We ran SCAN on S-site P (P_S) (site 2 of 2) in Zr₃S₂Se₄ [P3m1] (dopant: P, 25%) (remark: doubtful) and found that its total spin moment ms of the cell is 0.097 μ_B and its maximum site-projected spin moment is 0.027 μ_B.
When Br-site Cl (Cl_Br) in SrCoO₂Br [Cmcm] (substitution level 1/6) is calculated with HSE06, the total spin moment ms of the cell is 12 μ_B and the maximum site-projected spin moment is 1.812 μ_B.
When Mn-site Re (Re_Mn) in K₂MnCl₄Br₂ [I4/mmm] (substitution level 1/4) is calculated with r2SCAN, the total spin moment ms of the cell is 12 μ_B and the maximum site-projected spin moment is 3.068 μ_B.
We ran PBEsol+SOC on Zn-site Ta (Ta_Zn) in ZnTe [P6₄22] (substitution level 1/12) (remark: doubtful: the moment doesn't fit the electron count, so bands are partly filled on this k-mesh) and found that its total spin moment ms of the cell is 2.552 μ_B, its maximum site-projected spin moment is 1.344 μ_B and its maximum absolute site-resolved orbital moment m_orb is 0.170 μ_B.
When Nb-site Ga (Ga_Nb) in wolframite-type InNbO₄ (substitution level 1/4) is calculated with PBEsol+SOC, the total spin moment ms of the cell is 2 μ_B, the maximum site-projected spin moment is 0.556 μ_B and the maximum absolute site-resolved orbital moment m_orb is 0.002 μ_B.
We ran PBEsol+D3(BJ) on a neutral vacant As site (Va_As) in Cs₂AsTe₃ [P2₁/c] (supercell size: 24 atoms) and found that its total spin moment ms of the cell is 1 μ_B and its maximum site-projected spin moment is 0.246 μ_B.
We ran PBEsol on Bi-site Si (Si_Bi) in a sheet of SrBiSe₂F (substitution level 1/4) (remark: doubtful) and found that its total spin moment ms of the cell is 0.125 μ_B and its maximum site-projected spin moment is 0.033 μ_B.
When O-site C (C_O) (next to 2 Zr) in Ruddlesden-Popper Ba₂ZrO₄ (substitution level 1/20) is calculated with PBEsol+SOC, the total spin moment ms of the cell is 1.998 μ_B and the maximum absolute site-resolved orbital moment m_orb is 0.009 μ_B.